* the reaction MoOCl4* + H* → MoOCl3* + HCl* on Mo/Si-terminated tetragonal MoSi2(110): harmonic transition-state theory on RPBE//rev-vdW-DF2 log10(k_f/s⁻¹) at 200 °C, per site at unit coverages 1.7, log10(k_f/s⁻¹) at 300 °C, per site at unit coverages 3.7, log10(k_f/s⁻¹) at 400 °C, per site at unit coverages 5.2, log10 of the reverse rate constant in s⁻¹ at 300 °C, per site at unit coverages 7.1
* CHCHCCH* → C2H2* + CHC* on Ir(100): harmonic transition-state theory on r2SCAN+rVV10//rev-vdW-DF2 (remark: the same calculation in rev-vdW-DF2 missed its lab check on barriers) log10 k_f(200 °C) in s⁻¹ 0.8, log10 k_f(300 °C) in s⁻¹ 3.0, log10 k_f(400 °C) in s⁻¹ 4.5, log10 of the reverse rate constant in s⁻¹ at 300 °C, per site at unit coverages -1.0
* the reaction SiF2I2* → SiFI2* + F* on Si/Ti-terminated Ti5Si3(0001): harmonic transition-state theory on optB88-vdW//rev-vdW-DF2 (remark: the same calculation in rev-vdW-DF2 missed its lab check on barriers; the program warned about an electronic state; an adsorbate has partly split; the barrier may be too low, as DFT didn't follow the whole path; it probably has a faster way to split) log10 k_f(200 °C) in s⁻¹ 10.1, log10 k_f(300 °C) in s⁻¹ 10.6, log10 k_f(400 °C) in s⁻¹ 10.9
* HCOOH* + Br* → HCOO* + HBr* on Mo(321) (6.3 Br/nm² precoverage), cell cross-section 1.11 nm^2: harmonic transition-state theory on optB88-vdW//rev-vdW-DF2 (remark: the same calculation in rev-vdW-DF2 missed its lab check on clean surfaces' barriers; the layer rearranges into a higher form than its reference, and a lower one may exist) log10(k_f/s⁻¹) at 200 °C, per site at unit coverages 2.3, log10(k_f/s⁻¹) at 300 °C, per site at unit coverages 4.3, log10(k_f/s⁻¹) at 400 °C, per site at unit coverages 5.7, log10 of the reverse rate constant in s⁻¹ at 300 °C, per site at unit coverages 8.6
* reaction SiHCl3* → SiHCl2* + Cl* on Si-terminated MnP-type RhSi(011) (axes b < a < c) precovered with 7.6 Cl per nm², cell cross-section 1.58 nm^2: harmonic transition-state theory on optB88-vdW//rev-vdW-DF2 (remark: the same calculation in rev-vdW-DF2 missed its lab check on clean surfaces' barriers; the layer rearranges into a higher form than its reference, and a lower one may exist; may be too fast, as any rise to the separated fragments isn't counted) log10 k_f(200 °C) in s⁻¹ -11.0, log10 k_f(300 °C) in s⁻¹ -7.0, log10 k_f(400 °C) in s⁻¹ -4.2, log10 of the unblocked reaction probability per gas-surface encounter at 300 °C (no blocking by the layer) -19.3
* reaction Al(acac)Cl2* → Al(acac)Cl* + Cl* on Al-terminated NiAl(100), acac: acetylacetonate: harmonic transition-state theory on optB88-vdW//rev-vdW-DF2 (remark: the same calculation in rev-vdW-DF2 missed its lab check on barriers; an adsorbate has partly split) log10 k_f(200 °C) in s⁻¹ 11.8, log10 k_f(300 °C) in s⁻¹ 11.9, log10 k_f(400 °C) in s⁻¹ 12.0
* the reaction SiBrI* → SiI* + Br* on Sc/Si-terminated ScSi(010) (axes c < a < b): harmonic transition-state theory on optB88-vdW//rev-vdW-DF2 (remark: the same calculation in rev-vdW-DF2 missed its lab check on barriers; no saddle was found on the path; further bonds break past the saddle) log10 k_f(200 °C) in s⁻¹ 11.5, log10 k_f(300 °C) in s⁻¹ 11.8, log10 k_f(400 °C) in s⁻¹ 12.1, log10 of the reverse rate constant in s⁻¹ at 300 °C, per site at unit coverages -3.2
* the reaction cyclo[C(CH2CH3)CH(O)CHCHCH]* → (EtCp)* + O* on Rh(100): harmonic transition-state theory on RPBE//rev-vdW-DF2 log10 k_f(200 °C) in s⁻¹ 6.3, log10 k_f(300 °C) in s⁻¹ 7.6, log10 k_f(400 °C) in s⁻¹ 8.5, log10 of the reverse rate constant in s⁻¹ at 300 °C, per site at unit coverages -1.7